DFT results

Calculations on the thortveitite-type Cd2V2O7 (1 1 0) surface (thickness t = 5.5 Å) with vdW-DF yield an electron affinity of 4.71 eV.
Calculations on Co substituting for Pd in PdNi2 [P-3m1] (11.1% Co) with WC yield a density of states within about 0.4 eV of the Fermi level of 1.419 states/eV per atom, a spin polarisation near the Fermi level of -68.95 %, a net spin moment of the cell of 17.33 μB and a largest spin moment on one atom of 1.951 μB.
Calculations on the monoclinic CuMgS2 (1 0 0) surface [C2/m, no. 12] (thickness t = 6.7 Å) with PBEsol yield a density of states within about 0.2 eV of the Fermi level of 0.519 states/eV per atom.
With PBE, we obtain for Au_Pt in Pt (site fraction 1/27) a substitution energy of 0.29 eV.
With PBEsol, we obtain for the trigonal Ga2AlAs2Sb (11-20) surface [P3m1, no. 156] (thickness t = 8.2 Å) an electron affinity of 4.13 eV.
Calculations on the (110) surface of CoFe [Pm-3m] (8.0 Å film) with PBEsol yield a work function of 4.98 eV.
Calculations on the MgO (0 0 1) surface (thickness t = 10.4 Å) with r2SCAN yield an ionization energy of 5.45 eV. Measurements on MgO (Fm-3m) find an ionisation energy of 6.7 eV (MIES).
With LDA, we obtain for the (11-20) surface of Cd2STe [P3m1] (8.6 Å film) a mean distance to the nearest neighbour of 2.531 Å, a distance between the film's outermost nuclei of 7.462 Å and a shortest distance between two atoms of 2.433 Å.
Calculations on the orthorhombic Ba2Sn (0 1 0) surface [Pnma, no. 62] (thickness t = 5.5 Å) with WC (remark: doubtful: the gap is so narrow that the bands may be crossed or inverted) yield a calculated band gap of 0.07 eV.
With PBE, we obtain for tetragonal NiIn2 [I4/mcm, no. 140] a density of states within about 0.4 eV of the Fermi level of 0.516 states/eV per atom.
Calculations on Na_i (q = 0) in trigonal NaS [P31m, no. 157] (sulfur-rich, 36 atoms/cell) with PBEsol (remark: doubtful: it includes the strain energy of another functional's geometry) yield a defect formation energy of 1.55 eV.
Calculations on the rhombohedral TaGe2Sb (11-20) surface [R3m, no. 160] (thickness t = 5.5 Å) with PBEsol yield a mean distance to the nearest neighbour of 2.634 Å, a distance between the film's outermost nuclei of 4.469 Å and a shortest distance between two atoms of 2.524 Å.
Calculations on hexagonal Y3Ni2PdAl3 [P-6, no. 174] with MACE-MPA-0 (machine-learned potential) yield a volume of 19.1 Å³/atom.
With r2SCAN, we obtain for the InSb (1 1 0) surface (thickness t = 13.7 Å) a surface energy of 0.44 J/m2.
With LDA, we obtain for trigonal ordered In0.5Ga0.5Se [P-3m1, no. 164] (remark: doubtful: the gap is so narrow that the bands may be inverted) a mean electron mass of 0.05 m_e.
With LDA, we obtain for the orthorhombic TiCoSi (0 1 0) surface [Pnma, no. 62] (thickness t = 7.3 Å) (remark: doubtful: it includes the strain energy of another functional's geometry) a surface energy of 3.06 J/m2.